With r²SCAN, we obtain for Rb2MgZnF6 (Fm-3m) a total magnetic moment per atom of 0.00 Bohr magnetons per atom.